Calculated properties

Mn3Co3AsP2 (P-62m), sheared by +2.25% between the [1-100] and [11-20] axes
functional: DFT-PBE
mean distance to the nearest neighbour: 2.299 Å
shortest distance from As to its first shell of neighbours: 2.350 Å
longest distance from As to its first shell of neighbours: 2.478 Å

MgZn4O5 (R-3m), sheared by +1.12% between the [0001] and [11-20] axes
functional: DFT-PBE
mean distance to the nearest neighbour: 2.146 Å
shortest distance from Zn to its first shell of neighbours: 2.155 Å
longest distance from Zn to its first shell of neighbours: 2.191 Å

FeCoTi4O8 (F-43m)
functional: DFT-PBEsol
remark: doubtful
mean distance to the nearest neighbour: 1.950 Å
mean distance from the Co site to its 4 nearest neighbours: 1.906 Å

Hf3ScN4 (Pm-3m), constrained to the Hf3TiN4 lattice
functional: DFT-r2SCAN
mean distance to the nearest neighbour: 2.230 Å
mean distance from the Sc site to its 6 nearest neighbours: 2.230 Å

lanthanum yttrium oxide (LaYO3) (P-3m1), +1.6% (0001) biaxial strain, out-of-plane dimension fixed
functional: DFT (LDA)
mean distance to the nearest neighbour: 2.329 Å
shortest distance from La to its first shell of neighbours: 2.308 Å
longest distance from La to its first shell of neighbours: 2.665 Å

GaAlBi2 (P-4m2), on the lattice of GaAlSb2
functional: DFT-PBE
mean distance to the nearest neighbour: 2.694 Å
mean distance from the Bi site to its 4 nearest neighbours: 2.695 Å

Ge3SiO8 (Immm), -3.6% strain along [100], no Poisson relaxation
functional: DFT-PBE
mean distance to the nearest neighbour: 1.814 Å
shortest distance from Si to its first shell of neighbours: 1.763 Å
longest distance from Si to its first shell of neighbours: 1.878 Å

cubic lanthanum aluminate (Pm-3m), +2% (001) biaxial strain, out-of-plane dimension fixed
functional: DFT-PBE
mean distance to the nearest neighbour: 2.085 Å
shortest distance from O to its first shell of neighbours: 1.906 Å
longest distance from O to its first shell of neighbours: 1.944 Å

NiCu9 (P-6m2), +2% strain along [11-20], no Poisson relaxation
functional: DFT-PBEsol
mean distance to the nearest neighbour: 2.510 Å
shortest distance from Ni to its first shell of neighbours: 2.494 Å
longest distance from Ni to its first shell of neighbours: 2.554 Å

PtCu2 (P-3m1), +1.5% (0001) biaxial strain, out-of-plane dimension fixed
functional: DFT-PBE
mean distance to the nearest neighbour: 2.603 Å
shortest distance from Cu to its first shell of neighbours: 2.552 Å
longest distance from Cu to its first shell of neighbours: 2.739 Å

CoCrS2Cl2, freestanding sheet
functional: DFT-PBEsol
mean distance to the nearest neighbour: 2.273 Å
height between the outermost atoms: 5.239 Å
lattice constant a: 3.320 Å
lattice constant b: 4.531 Å
mean distance from the Cl site to its 2 nearest neighbours: 2.296 Å

HfSnSSe3 (P3m1), +2% (0001) biaxial strain, out-of-plane dimension fixed
functional: r2SCAN+D3(BJ)
mean distance to the nearest neighbour: 2.665 Å
shortest distance from Hf to its first shell of neighbours: 2.678 Å
longest distance from Hf to its first shell of neighbours: 2.681 Å

Na3AlP2 (C2/c), -4.5% biaxial strain in the (001) plane, other dimensions held
functional: DFT-r2SCAN
mean distance to the nearest neighbour: 2.560 Å
shortest distance from Al to its first shell of neighbours: 2.380 Å
longest distance from Al to its first shell of neighbours: 2.381 Å

KHAs2O6 (P2_1/c), +3.6% (100) biaxial strain, out-of-plane dimension fixed
functional: DFT-PBE
mean distance to the nearest neighbour: 1.707 Å
shortest distance from O to its first shell of neighbours: 1.008 Å
longest distance from O to its first shell of neighbours: 1.951 Å

bismuth scandate (BiScO3) (R3c), -1.5% (0001) biaxial strain, out-of-plane dimension fixed
functional: DFT-PBEsol
mean distance to the nearest neighbour: 2.093 Å
longest distance from Bi to its first shell of neighbours: 2.416 Å

MoOS (P4/nmm), on the lattice of ZrOS
functional: DFT-PBE
mean distance to the nearest neighbour: 2.389 Å
mean distance from the Mo site to its 4 nearest neighbours: 2.189 Å

berthierite (FeSb2S4) (Pnma), -2.4% uniaxial strain along [100], other dimensions held
functional: DFT-r2SCAN
remark: doubtful
mean distance to the nearest neighbour: 2.360 Å
shortest distance from S to its first shell of neighbours: 2.241 Å
longest distance from S to its first shell of neighbours: 2.446 Å

ScGaO3 (R-3), constrained to the InGaO3 lattice
functional: DFT-PBE
mean distance to the nearest neighbour: 2.023 Å
mean distance from the Sc site to its 6 nearest neighbours: 2.169 Å

Ga5P4Sb (I-4), constrained to the In5P4Sb lattice
functional: DFT-PBEsol
mean distance to the nearest neighbour: 2.559 Å
mean distance from the Ga site to its 4 nearest neighbours: 2.601 Å

Sc2In3AlN6 (Amm2), +3% strain along [010], no Poisson relaxation
functional: DFT-PBEsol
mean distance to the nearest neighbour: 2.169 Å
shortest distance from In to its first shell of neighbours: 2.231 Å
longest distance from In to its first shell of neighbours: 2.464 Å

Co5Pd (Amm2), +3% (001) biaxial strain, out-of-plane dimension fixed
functional: DFT-PBEsol
mean distance to the nearest neighbour: 2.477 Å
shortest distance from Co to its first shell of neighbours: 2.412 Å
longest distance from Co to its first shell of neighbours: 2.676 Å

Hf2GeSiO8 (Cmm2), sheared by +1.8% between the [001] and [100] axes
functional: DFT-r2SCAN
mean distance to the nearest neighbour: 1.869 Å
shortest distance from O to its first shell of neighbours: 1.779 Å
longest distance from O to its first shell of neighbours: 2.087 Å

WMoSe4 (P-6m2), +3% (0001) biaxial strain, out-of-plane dimension fixed
functional: PBE+D3(BJ)
mean distance to the nearest neighbour: 2.551 Å
shortest distance from W to its first shell of neighbours: 2.554 Å
longest distance from W to its first shell of neighbours: 2.554 Å

Sn3PbS2Se2, freestanding sheet, isotropic in-plane strain of +3%
functional: DFT-PBEsol
mean distance to the nearest neighbour: 2.637 Å
height between the outermost atoms: 2.792 Å
shortest distance from Pb to its first shell of neighbours: 2.642 Å
longest distance from Pb to its first shell of neighbours: 3.172 Å

YGa2Al3N6 (P3m1), +3% (11-20) biaxial strain, out-of-plane dimension fixed
functional: DFT-PBE
mean distance to the nearest neighbour: 1.987 Å
shortest distance from Ga to its first shell of neighbours: 2.013 Å
longest distance from Ga to its first shell of neighbours: 2.042 Å

nickel oxide (NiO), freestanding sheet
functional: DFT-PBEsol
mean distance to the nearest neighbour: 1.885 Å
height between the outermost atoms: 0.000 Å
lattice constant a: 2.666 Å
mean distance from the Ni site to its 4 nearest neighbours: 1.885 Å

cubic barium titanate, sheared by +1.8% between the [001] and [110] axes
functional: DFT-r2SCAN
mean distance to the nearest neighbour: 2.161 Å
shortest distance from Ba to its first shell of neighbours: 2.809 Å
longest distance from Ba to its first shell of neighbours: 2.845 Å

Ba2CuS3 (P-6), on the lattice of Ba2CuSe3
functional: DFT-PBE
mean distance to the nearest neighbour: 2.594 Å
mean distance from the S site to its first shell of neighbours: 2.287 Å

lead sesquioxide (Pb2O3) (Cmcm), +2% strain along [100], no Poisson relaxation
functional: DFT-PBEsol
mean distance to the nearest neighbour: 2.254 Å
shortest distance from Pb to its first shell of neighbours: 2.213 Å
longest distance from Pb to its first shell of neighbours: 2.935 Å

KLaTi2O6 (Amm2), +2% (001) biaxial strain, out-of-plane dimension fixed
functional: DFT-PBEsol
mean distance to the nearest neighbour: 2.071 Å
shortest distance from O to its first shell of neighbours: 1.901 Å
longest distance from O to its first shell of neighbours: 2.052 Å

BaSrZr2O6 (Amm2), sheared by +4.5% between the [010] and [001] axes
functional: DFT-PBEsol
mean distance to the nearest neighbour: 2.185 Å
shortest distance from Zr to its first shell of neighbours: 2.027 Å
longest distance from Zr to its first shell of neighbours: 2.229 Å

ZrNbHf2Si4 (Pmmm), constrained to the ZrNbMo2Si4 lattice
functional: DFT-PBEsol
mean distance to the nearest neighbour: 2.570 Å
mean distance from the Hf site to its first shell of neighbours: 2.769 Å